First-principles data

K2AgPBr6 (space group R-3, no. 148); r2SCAN+rVV10; formation energy from the elements -1.0 eV/atom
PbLaO2Cl (space group C2/m, no. 12); DFT-r2SCAN; formation energy from the elements -2.6 eV/atom
CrThGeO7 (space group R3m, no. 160); DFT-r2SCAN; formation energy from the elements -2.4 eV/atom
SbAsO4 (space group Pnma); DFT-HSE06; formation energy from the elements -1.3 eV/atom
AlTh2TaO8 (space group P2, no. 3); DFT-r2SCAN; formation energy from the elements -3.6 eV/atom
CsRh3S6 (space group P-31m, no. 162); DFT-r2SCAN; formation energy from the elements -0.7 eV/atom
NaLaS2 (space group R-3m); DFT-r2SCAN; formation energy from the elements -2.1 eV/atom
Li7Cu4Si4 (space group P-43m, no. 215); DFT-r2SCAN; formation energy from the elements -0.2 eV/atom